We ran BEEF-vdW on orthorhombic CaNi₃CuAg [Amm2] and found that its density of states within about 0.4 eV of the Fermi level is 1.007 states/eV per atom.

When a neutral calcium antisite on the barium site (site 1 of 3) in monoclinic Ba₃Ca [C2/m] (simulation box of 32 atoms) is calculated with DFT-r2SCAN, the density of states within about 0.4 eV of the Fermi level is 1.598 states/eV per atom.

When a monoclinic Ge₂Si₅C(010) slab [Cm] (slab thickness = 7.3 Å) is calculated with HSEsol, the electron affinity is 4.26 eV.

When a neutral zirconium self-interstitial in orthorhombic HfZr₂O [Pnna] (simulation box of 32 atoms) is calculated with DFT-r2SCAN, the largest shift of a host atom is 0.488 Å.

We ran DFT (LDA) on a mercury substitutional on aluminum (next to 8 Al and 4 Ti) in tetragonal TiMoAl₆ [P4/mmm] (1 out of 24) (remark: doubtful: it includes the strain energy of another functional's geometry) and found that its substitution energy is 0.97 eV.

When a gold substitutional on palladium (11-fold site) in trigonal Pd₂Ge [P31m] (1 out of 18) is calculated with r2SCAN+D3(BJ)-ATM, the density of states within about 0.4 eV of the Fermi level is 0.188 states/eV per atom.

We ran DFT-r2SCAN on tetragonal MgAl₂Se₄ [I4̄2m] and found that its elastic constant C33 is 54.86 GPa, its elastic constant C44 is 23.29 GPa and its Poisson's ratio (Hill average) is 0.285.

When a neutral gold vacancy in hexagonal AuCu₃ [P6₃/mmc] (simulation box of 24 atoms) is calculated with PBEsol+D3(BJ), the density of states within about 0.4 eV of the Fermi level is 0.333 states/eV per atom.

When tetragonal TiAu₂Ga [P4/mmm] is calculated with DFT-r2SCAN, the magnetic moment is 0.26 μB/atom.

When orthorhombic Nb₆Mo₅Ge [Immm] is calculated with PET-OMat-S (machine-learned potential), the lowest optical phonon at the zone centre (negative if imaginary) is 104.4 cm⁻¹.

When a bromine substitutional on oxygen in hexagonal perovskite BaNiO₃ (8.33% Br doping) is calculated with mTASK, the net spin moment of the cell is 1 μB and the largest spin moment on one atom is 0.892 μB.

When an antimony substitutional on magnesium in hexagonal MgMoN₂ [P6₃/mmc] (1 out of 8) is calculated with DFT-HSE06 (remark: doubtful: it includes the strain energy of another functional's geometry), the substitution energy is 7.99 eV.

We ran DFT-PBEsol on a neutral Li interstitial in Ra2ZnTeO6 [Fm-3m] (30-atom cell) (remark: doubtful) and found that its theoretical widest gap near the Fermi level is 0.405 eV.

We ran DFT-PBEsol on monoclinic SrPb₂C₃O₉ [C2] and found that its formation energy is -1.73 eV/atom.

We ran DFT-HSE06 on a tetragonal LaInOSe₂(100) slab [P4/nmm] (slab thickness = 4.1 Å) and found that its theoretical band gap is 2.71 eV.

We ran DFT-PBEsol on a rhombohedral Ag₈Cu(0001) slab [R3̄] (slab thickness = 13.8 Å) and found that its surface energy is 1.02 J/m2.